Simulation summary

crystal & symmetry & case & functional & remark & result \\
\hline
SnInZnBa & R3m & - & DFT-HSE06 & - & calculated VBM–CBM gap 0.00 eV \\
ZnCd$_3$STe$_3$ & R3m & - & DFT-HSE06 & - & calculated minimum direct band gap 1.147 eV \\
CdSrBa$_2$S$_4$ & Cmmm & - & mTASK & - & effective mass of electrons 0.40 mₑ \\
SnCdGeO$_2$Br$_2$ & Cm & - & DD-RSH-CAM & - & calculated VBM–CBM gap 3.61 eV \\
Rb$_2$GeClBr$_3$ & Immm & - & MACE-MPA-0 (machine-learned potential) & - & Hill-averaged shear modulus G$_H$ 7.32 GPa; aggregate Young's modulus Y (VRH) 19.06 GPa; VRH Poisson's ratio 0.301; v$_L$ (polycrystal) 2.786 km/s; speed of sound (shear waves, polycrystal) 1.487 km/s; Θ$_D$ (elastic) 148.2 K \\
orthorhombic CdP$_2$ & - & -1.2% biaxial strain in the (001) plane & PET-OMat-S (machine-learned potential) & - & lowest zone-center optical phonon frequency (negative if imaginary) 55.44 cm-1 \\
PdRuTi$_4$ & P4/mmm & -2% biaxial strain in the (001) plane & DFT-r2SCAN & doubtful: the average over energy may be far from the value at the Fermi level itself, and can even change the other way & average DOS within approximately ±0.2 eV of the Fermi level 0.692 states/eV per atom \\
In3Ga2P3As2 & Imm2 & +2% biaxial strain in the (001) plane & DFT-r2SCAN & without LO-TO splitting & highest-frequency Γ mode without LO–TO splitting 333 cm-1 \\
AuPS2 & Cm & +2.4% uniaxial strain along [001], other dimensions held & r2SCAN+D3(BJ) & - & energy difference ΔE with respect to the unstrained lattice 2.809 meV/atom; uniaxial tensile stress (negative in compression) 1.704 GPa \\
AlBaF$_6$ & Fm$\bar{3}$m & - & mBEEF & - & calculated VBM–CBM gap 0.00 eV \\
GaAl2PAs2 & I-4m2 & - & GFN1-xTB (tight binding) & - & Hill-averaged shear modulus G$_H$ 32.04 GPa; aggregate Young's modulus Y (VRH) 82.55 GPa; elastic stiffness constant C$_{11}$ 115.3 GPa; elastic stiffness constant C$_{12}$ 30.51 GPa; elastic stiffness constant C$_{13}$ 50.60 GPa; elastic stiffness constant C$_{33}$ 91.30 GPa \\
ordered Ge$_{0.75}$Si$_{0.25}$ & P$\bar{4}$m2 & +1.5% uniaxial strain along [001] & GFN1-xTB (tight binding) & - & energy difference ΔE with respect to the unstrained lattice 1.201 meV/atom; uniaxial tensile stress (negative in compression) 1.097 GPa \\
Zn$_3$HgMgS$_3$Te$_2$ & Cm & - & DFT-PBEsol & - & effective mass of electrons 0.11 mₑ \\
HfZr2N3 & P-6m2 & on the lattice of HfNb2N3 & DFT-PBEsol & - & intrinsic resistivity at 300 K 12.3 μΩ·cm \\
PtV & P4/mmm & +1% biaxial strain in the (001) plane & WC & - & average DOS within approximately ±0.2 eV of the Fermi level 0.755 states/eV per atom; Fermi velocity averaged over the Fermi surface 4.193 10⁵ m/s; energy difference ΔE with respect to the unstrained lattice 4.661 meV/atom; ⟨σ$_∥$⟩ (tension positive) 5.045 GPa \\
V$_3$TaGe$_2$C$_2$ & P3m1 & - & OFR2 & - & cell volume per atom 12.3 Å3/atom \\